HSE06+D3 run on H₃OBr [R3m], two-dimensional (2D) nanosheet, 1-layer (remark: doubtful) finished: E_vac − E_CBM = 2.1 eV
DFT (PBEsol) run on Ti3NiPt3Bi4 [Cm] finished: E_f = -0.4 eV per atom
DFT (PBEsol) run on MoTiV₂O₈ [Immm], nitrogen dopant on an oxygen site (N_O) (next to 1 Mo, 1 Ti and 1 V), 1 out of 24 finished: substitution energy = 2.8 eV
DFT (PBEsol) run on Ba2ZrFeO6 [Fm-3m], Rb substituting for Ba, 1 in 6 finished: lattice parameter along the a axis = 7.966 Å, mean dopant-site bond length (CN = 12) = 2.845 Å, relative change in volume per atom = -0.538 %
MS1 run on Nb₂Ta₆CN₃ [P2/m], neutral vacant tantalum site (Va_Ta) (site 2 of 3), cell size N_atoms = 24 finished: near-Fermi-level density of states (DOS, window half-width ≈ 0.4 eV) = 0.408 states/eV per atom
DFT (r2SCAN) run on Ag₂Pd₉Nb [P4/mmm] finished: near-Fermi-level density of states (DOS, window half-width ≈ 0.4 eV) = 0.757 states/eV per atom
DFT (PBEsol) run on Au₄ScCa₃ [P4/mmm] finished: near-Fermi-level density of states (DOS, window half-width ≈ 0.4 eV) = 0.593 states/eV per atom
HSE06+D3(BJ) run on 2H-NbSe2 [P63/mmc], N substituting for Se, 1 in 16 finished: substitution energy = 1.3 eV
DFT (r2SCAN) run on Ga₃In₄As₇ [P1], neutral arsenic-on-gallium antisite defect (As_Ga) (site 2 of 3), 28-atom supercell, elemental reference states finished: ΔEf = 2.2 eV
hybrid DFT (HSE06) run on In₂ZnLaMg [I4̄m2], (100) slab, thickness t = 6.7 Å finished: work function Φ = 3.7 eV
hybrid DFT (HSE06) run on Pd₂Sc₃Mg, slab cut parallel to the (110) plane, ~12 Å thick finished: theoretical Eg = 0.0 eV
DFT (r2SCAN) run on Zn₁₃Ni [C2/m], (110) slab, thickness t = 12.0 Å finished: theoretical Eg = 0.0 eV
DFT (r2SCAN) run on AlAgLa₄ [P4/mmm] finished: lattice parameter along the a axis = 3.915 Å, cell length c = 11.88 Å
SevenNet-0 (machine-learned potential) run on AgScBaS₂Se [Cmcm], magnesium dopant on a silver site (Mg_Ag), 1 out of 6 finished: substitution energy = -2.0 eV
LAK run on Cs₂N₃Br [P4/mbm], (100) slab, thickness t = 12.5 Å finished: VBM depth below vacuum = 5.2 eV
OFR2 run on Pd₂Co₃ [P3m1], silver dopant on a palladium site (Ag_Pd) (site 2 of 4), 8.33% Ag doping finished: near-Fermi-level density of states (DOS, window half-width ≈ 0.4 eV) = 0.930 states/eV per atom, spin polarisation near the Fermi level = -65.23 %, M_tot per cell = 35.82 μB, largest on-site spin moment = 1.989 μB
SG4 run on SnNi [P6/mmm], (101̄1) slab, thickness t = 11.4 Å finished: theoretical Eg = 0.0 eV
hybrid DFT (HSE06) run on BiSnCu₂Au₂ [I4mm], (100) slab, thickness t = 8.4 Å (remark: doubtful) finished: near-Fermi-level density of states (DOS, window half-width ≈ 0.2 eV) = 0.310 states/eV per atom
SevenNet-l3i5 (machine-learned potential) run on Pb4SnTe5 [Immm] finished: lowest Γ-point phonon frequency excluding acoustic modes (imaginary reported as negative) = -33.18 cm-1
WC run on NiV [P4/nmm] (remark: doubtful: it includes the strain energy of another functional's geometry) finished: E_f = -0.2 eV per atom
hybrid DFT (HSE06) run on Ag₄YLa₅ [P4/mmm], (110) slab, thickness t = 7.9 Å finished: near-Fermi-level density of states (DOS, window half-width ≈ 0.2 eV) = 0.882 states/eV per atom
HISS run on CdI₂, silver dopant on a cadmium site (Ag_Cd) in a sheet, 1 out of 16 finished: theoretical largest energy gap near the Fermi level = 2.970 eV, M_tot per cell = 1 μB, largest on-site spin moment = 0.179 μB
DFT (PBEsol) run on PdLa₂Si₃ [Fmmm], neutral vacant lanthanum site (Va_La) (next to 4 Pd and 8 Si), 24-atom supercell, elemental reference states finished: ΔEf = 4.2 eV
HSE06+D3 run on HfTiSnSe3S3 [Cm] finished: alloy formation enthalpy from the Cm parent compounds HfTiSnS₆ and HfTiSnSe₆ = 14.69 meV per atom